Simulation summary

Within HSE06 on r²SCAN geometries, a recoiling As atom in InGaAs2 (CuAu-ordered zinc blende structure, bonded to 2 Ga and 2 In, 144-atom cell at 0 K, kicked along [1 -0.47 -0.69], 56° from pointing at a bonded neighbour, on a line that passes 1.2 Å from the In atom 4.8 Å ahead, one trajectory after a recoil of 13.1 eV) (remark: not checked against measurements) is found to have an excess energy of the relaxed damaged cell over the undamaged cell of 6.43 eV. Within HSE06 on r²SCAN geometries, a struck Ga lattice atom in GaP [No. 216] (individual trajectory, 144-atom cell, T = 0 K, struck atom bound to 4 P atoms and given 9.95 eV of kinetic energy, directed about 3° from [-1-1-1] and 68° from the direction of a bonding partner, P atom 4.0 Å forward along the recoil axis at a lateral offset of 2.1 Å) (remark: not checked against measurements) is found to have an excess energy of the relaxed damaged cell over the undamaged cell of 6.54 eV. A struck Sb lattice atom in AlSb [No. 216] (PKA coordinated by 4 Al, 144-atom supercell, 0 K, recoil direction [-0.2 -1 -0.57], 29° from the direction to a bonded neighbor, impact parameter 1.3 Å with the Al atom 2.3 Å ahead, single trajectory, PKA energy 17.2 eV) was studied in r²SCAN (remark: not checked against measurements), where its excess energy of the relaxed damaged cell over the undamaged cell equals 4.64 eV. A recoiling S atom in WS2 (2H polytype, bonded to 3 W, 150-atom cell at 0 K, at r2SCAN+rVV10's lattice, kicked about 3° off [10-10], 65° from pointing at a bonded neighbour, on a line that passes 1.4 Å from the W atom 3.7 Å ahead, one trajectory after a recoil of 24.8 eV) was studied in RPBE on r²SCAN geometries (remark: not checked against measurements), where its excess energy of the relaxed damaged cell over the undamaged cell equals 6.44 eV. A struck O lattice atom in ZnGaInO4 (layered, Ga/Zn-ordered structure, axes b < a < c, bonded to 3 In and 1 Zn, 182-atom cell at 0 K, kicked along [0.54 -0.85 1], 38° from pointing at a bonded neighbour, on a line that passes 0.7 Å from the O atom 4.7 Å ahead, one trajectory after a recoil of 18.8 eV) was studied in RPBE on r²SCAN geometries (remark: not checked against measurements), where its excess energy of the relaxed damaged cell over the undamaged cell equals 6.10 eV. A struck Al lattice atom in AlAs [No. 216] ([0.27 -0.77 1] knock-on in a 144-atom cell at 0 K, 4-fold coordinated by As, launched 48° from the vector to a bonded neighbour, initial line of flight passing 1.0 Å from the Al atom 3.9 Å ahead) was studied in r²SCAN molecular dynamics (remark: not checked against measurements), where its stored energy of the relaxed damage for a recoil energy of 10.9 eV equals 5.43 eV and its stored energy of the relaxed damage for a recoil energy of 11.9 eV equals 5.43 eV. Within r²SCAN, a struck Mo lattice atom in MoS2 (2H stacking, CN = 6 (S), N = 150 atoms, T = 0 K, lattice from r2SCAN+rVV10, recoil tilted ~3° from [-1010], 38° from the vector to a bonded atom, impact parameter b = 1.5 Å for the S 1.9 Å downrange, E_PKA = 42.8 eV, single run) (remark: not checked against measurements; run without spin, though a magnetic state lies lower) is found to have an excess energy of the relaxed damaged cell over the undamaged cell of 9.20 eV. Within r²SCAN, a struck N lattice atom in BN (h-BN structure, bonded to 3 B, 192-atom cell, 0 K, r2SCAN+rVV10 lattice parameters, PKA direction [0 -1 1 0.32] in four-index notation, 63° off-bond, 1.2 Å impact parameter on the B atom 2.6 Å ahead, individual trajectory, recoil energy 24.8 eV) (remark: not checked against measurements) is found to have an excess energy of the relaxed damaged cell over the undamaged cell of 11.08 eV.